Computed values

Crystal, Symmetry, Method, Result
PdTeSe, Pmn21, r2SCAN, number of electrons in occupied 4p states per Se atom 4.4; occupied Se 4p band centre relative to E_F -4.02 eV
Mg-Zr compound Mg3Zr, Pm-3m, r2SCAN, number of electrons in occupied 4d states per Zr atom 3.8; occupied Zr 4d band centre relative to E_F -1.41 eV
Cs-Bi compound Cs2Bi3, Fmmm, r2SCAN+rVV10, number of electrons in occupied 5p states per Cs atom 6.0; occupied Cs 5p band centre relative to E_F -9.63 eV; number of electrons in occupied 6s states per Bi atom 1.8; occupied Bi 6s band centre relative to E_F -10.57 eV; number of electrons in occupied 6p states per Bi atom 3.6; occupied Bi 6p band centre relative to E_F -1.92 eV
Rb2PmBiS4 (rubidium promethium bismuth sulfide), P2/m, r2SCAN+rVV10, number of electrons in occupied 4p states per Rb atom 6.0; centre of gravity of the occupied Rb 4p states with respect to the top of the valence band -10.34 eV; number of electrons in occupied 5d states per Pm atom 1.8; number of electrons in occupied 6s states per Bi atom 2.0; centre of gravity of the occupied Bi 6s states with respect to the top of the valence band -9.53 eV; number of electrons in occupied 6p states per Bi atom 2.1
AlIr2NiZr3Mg2, Amm2, r2SCAN, number of electrons in occupied 3p states per Al atom 2.5; occupied Al 3p band centre relative to E_F -3.20 eV
Sc4CBiSb, Cmcm, r2SCAN, number of electrons in occupied 6p states per Bi atom 4.0; occupied Bi 6p band centre relative to E_F -3.34 eV; number of electrons in occupied 5s states per Sb atom 1.6; occupied Sb 5s band centre relative to E_F -10.17 eV; number of electrons in occupied 5p states per Sb atom 4.1; occupied Sb 5p band centre relative to E_F -3.41 eV
CsNa2VSe4, I-42m, r2SCAN+rVV10, number of electrons in occupied 5p states per Cs atom 6.0; centre of gravity of the occupied Cs 5p states with respect to the top of the valence band -7.52 eV; number of electrons in occupied 3d states per V atom 3.7; centre of gravity of the occupied V 3d states with respect to the top of the valence band -1.96 eV; number of electrons in occupied 4p states per Se atom 4.8; centre of gravity of the occupied Se 4p states with respect to the top of the valence band -1.48 eV
KVCl5 (potassium vanadium chloride), Imm2, r2SCAN+U+rVV10, number of electrons in occupied 3p states per K atom 6.0; centre of gravity of the occupied K 3p states with respect to the top of the valence band -12.13 eV; number of electrons in occupied 3d states per V atom 3.4; centre of gravity of the occupied V 3d states with respect to the top of the valence band -2.74 eV; number of electrons in occupied 3p states per Cl atom 5.4; centre of gravity of the occupied Cl 3p states with respect to the top of the valence band -2.14 eV
C12H19BO3, P-1, r2SCAN+rVV10, number of electrons in occupied 2p states per O atom 4.7; centre of gravity of the occupied O 2p states with respect to the top of the valence band -4.72 eV
C7H11N3O, P2_1/m, r2SCAN+rVV10, number of electrons in occupied 2p states per N atom 3.3; centre of gravity of the occupied N 2p states with respect to the top of the valence band -4.19 eV
Y2CoGa4Ge2 (yttrium cobalt gallium germanide), I4/mmm, r2SCAN, number of electrons in occupied 4p states per Ga atom 2.0; occupied Ga 4p band centre relative to E_F -4.17 eV; number of electrons in occupied 4s states per Ge atom 1.3; occupied Ge 4s band centre relative to E_F -8.63 eV; number of electrons in occupied 4p states per Ge atom 2.9; occupied Ge 4p band centre relative to E_F -2.77 eV
Sc4Ni2GaGe4 (scandium nickel gallium germanide), C2/m, r2SCAN, number of electrons in occupied 3d states per Sc atom 1.9; occupied Sc 3d band centre relative to E_F -2.11 eV; number of electrons in occupied 3d states per Ni atom 8.9; occupied Ni 3d band centre relative to E_F -2.11 eV; number of electrons in occupied 4s states per Ga atom 1.1; occupied Ga 4s band centre relative to E_F -6.76 eV
La-Co-Ga compound LaCoGa, C2/m, r2SCAN, number of electrons in occupied 5d states per La atom 2.3; occupied La 5d band centre relative to E_F -2.35 eV; number of electrons in occupied 4f states per La atom 0.3; occupied La 4f band centre relative to E_F -1.32 eV; number of electrons in occupied 3d states per Co atom 7.9; occupied Co 3d band centre relative to E_F -1.55 eV
La2ScRh4Ga3, P-4m2, r2SCAN, number of electrons in occupied 5d states per La atom 2.0; occupied La 5d band centre relative to E_F -2.57 eV; number of electrons in occupied 4f states per La atom 0.2; occupied La 4f band centre relative to E_F -1.85 eV; number of electrons in occupied 3d states per Sc atom 1.7; occupied Sc 3d band centre relative to E_F -2.29 eV
Ba2BiIrO6 (barium bismuth iridium oxide), Fm-3m, r2SCAN, number of electrons in occupied 5d states per Ir atom 6.3; occupied Ir 5d band centre relative to E_F -4.50 eV; number of electrons in occupied 2p states per O atom 5.1; occupied O 2p band centre relative to E_F -3.65 eV
BaMoF7 (barium molybdenum fluoride), P2_1/m, r2SCAN+U, number of electrons in occupied 5p states per Ba atom 6.0; centre of gravity of the occupied Ba 5p states with respect to the top of the valence band -10.71 eV; number of electrons in occupied 4d states per Mo atom 3.1; centre of gravity of the occupied Mo 4d states with respect to the top of the valence band -5.36 eV; number of electrons in occupied 2p states per F atom 5.6; centre of gravity of the occupied F 2p states with respect to the top of the valence band -4.05 eV
Mn-Fe-Pt compound Mn2FePt5, Cmmm, r2SCAN, number of electrons in occupied 3d states per Mn atom 5.5; occupied Mn 3d band centre relative to E_F -3.14 eV; number of electrons in occupied 3d states per Fe atom 6.4; occupied Fe 3d band centre relative to E_F -4.07 eV; number of electrons in occupied 5d states per Pt atom 9.1; occupied Pt 5d band centre relative to E_F -3.52 eV
La2Ir5Cu5, Pmmm, r2SCAN, number of electrons in occupied 5d states per La atom 2.2; occupied La 5d band centre relative to E_F -3.16 eV; number of electrons in occupied 4f states per La atom 0.2; occupied La 4f band centre relative to E_F -1.99 eV; number of electrons in occupied 5d states per Ir atom 8.1; occupied Ir 5d band centre relative to E_F -2.81 eV
Ta2FeGa3, P63/mmc, r2SCAN, number of electrons in occupied 5d states per Ta atom 4.1; occupied Ta 5d band centre relative to E_F -2.34 eV; number of electrons in occupied 3d states per Fe atom 6.8; occupied Fe 3d band centre relative to E_F -2.43 eV; number of electrons in occupied 4s states per Ga atom 0.9; occupied Ga 4s band centre relative to E_F -8.07 eV
La11Au4Al9, Cmmm, r2SCAN, number of electrons in occupied 5d states per La atom 2.3; occupied La 5d band centre relative to E_F -2.10 eV; number of electrons in occupied 4f states per La atom 0.2; occupied La 4f band centre relative to E_F -1.42 eV; number of electrons in occupied 5d states per Au atom 9.4; occupied Au 5d band centre relative to E_F -5.36 eV
BeLa2SiN, P2_1/m, r2SCAN, number of electrons in occupied 2p states per N atom 4.0; occupied N 2p band centre relative to E_F -3.42 eV
Ta-Cr-Co compound Ta2CrCo3, R-3m, r2SCAN, number of electrons in occupied 5d states per Ta atom 4.1; occupied Ta 5d band centre relative to E_F -2.61 eV; number of electrons in occupied 3d states per Cr atom 5.2; occupied Cr 3d band centre relative to E_F -2.10 eV; number of electrons in occupied 3d states per Co atom 7.7; occupied Co 3d band centre relative to E_F -2.69 eV
BaMgBe2F8, C2/m, r2SCAN, number of electrons in occupied 5p states per Ba atom 5.9; centre of gravity of the occupied Ba 5p states with respect to the top of the valence band -8.78 eV; number of electrons in occupied 2p states per F atom 5.7; centre of gravity of the occupied F 2p states with respect to the top of the valence band -1.69 eV
CAS2, P-1, r2SCAN, number of electrons in occupied 3p states per Al atom 0.7; centre of gravity of the occupied Al 3p states with respect to the top of the valence band -3.18 eV; number of electrons in occupied 3p states per Si atom 0.9; centre of gravity of the occupied Si 3p states with respect to the top of the valence band -4.11 eV; number of electrons in occupied 2p states per O atom 5.2; centre of gravity of the occupied O 2p states with respect to the top of the valence band -2.32 eV
Zr-Ti-Al compound Zr3Ti2Al4, C2/m, r2SCAN, number of electrons in occupied 4d states per Zr atom 3.2; occupied Zr 4d band centre relative to E_F -1.71 eV; number of electrons in occupied 3d states per Ti atom 2.9; occupied Ti 3d band centre relative to E_F -1.20 eV; number of electrons in occupied 3p states per Al atom 2.4; occupied Al 3p band centre relative to E_F -2.50 eV
C2H7K2NO13V2, P-1, r2SCAN+U+rVV10, number of electrons in occupied 2p states per O atom 4.5; centre of gravity of the occupied O 2p states with respect to the top of the valence band -3.76 eV; number of electrons in occupied 2p states per N atom 3.8; centre of gravity of the occupied N 2p states with respect to the top of the valence band -7.89 eV; number of electrons in occupied 1s states per H atom 0.5; centre of gravity of the occupied H 1s states with respect to the top of the valence band -7.04 eV
Sc-Pt-Ga compound Sc3Pt2Ga3, P-62m, r2SCAN, number of electrons in occupied 3d states per Sc atom 1.8; occupied Sc 3d band centre relative to E_F -2.57 eV; number of electrons in occupied 5d states per Pt atom 9.0; occupied Pt 5d band centre relative to E_F -3.94 eV; number of electrons in occupied 4s states per Ga atom 1.2; occupied Ga 4s band centre relative to E_F -6.35 eV
GaY6Te3S2, C2/m, r2SCAN+rVV10, number of electrons in occupied 5s states per Te atom 1.6; occupied Te 5s band centre relative to E_F -12.50 eV; number of electrons in occupied 5p states per Te atom 4.5; occupied Te 5p band centre relative to E_F -4.10 eV; number of electrons in occupied 3p states per S atom 4.7; occupied S 3p band centre relative to E_F -5.33 eV
KAcSnBr6 (potassium actinium tin bromide), P4_2nm, r2SCAN+rVV10, number of electrons in occupied 3p states per K atom 6.0; centre of gravity of the occupied K 3p states with respect to the top of the valence band -12.32 eV; number of electrons in occupied 6d states per Ac atom 1.6; number of electrons in occupied 5f states per Ac atom 0.4; centre of gravity of the occupied Ac 5f states with respect to the top of the valence band -1.58 eV; number of electrons in occupied 5s states per Sn atom 2.0
Sc-Zr-Pt compound ScZrPt2, Cmcm, r2SCAN, number of electrons in occupied 3d states per Sc atom 1.8; occupied Sc 3d band centre relative to E_F -3.12 eV; number of electrons in occupied 4d states per Zr atom 2.9; occupied Zr 4d band centre relative to E_F -2.95 eV; number of electrons in occupied 5d states per Pt atom 8.9; occupied Pt 5d band centre relative to E_F -4.11 eV
Mg30NiTiO32 (magnesium nickel titanium oxide), P4/mmm, r2SCAN+U, number of electrons in occupied 3d states per Ni atom 8.9; centre of gravity of the occupied Ni 3d states with respect to the top of the valence band -2.01 eV; number of electrons in occupied 3d states per Ti atom 2.2; centre of gravity of the occupied Ti 3d states with respect to the top of the valence band -4.70 eV; number of electrons in occupied 2p states per O atom 5.5; centre of gravity of the occupied O 2p states with respect to the top of the valence band -6.00 eV
La-Mg-Ni-In compound LaMgNiIn3, Pmma, r2SCAN, number of electrons in occupied 5d states per La atom 2.3; occupied La 5d band centre relative to E_F -2.38 eV; number of electrons in occupied 4f states per La atom 0.2; occupied La 4f band centre relative to E_F -1.49 eV; number of electrons in occupied 3d states per Ni atom 8.9; occupied Ni 3d band centre relative to E_F -2.06 eV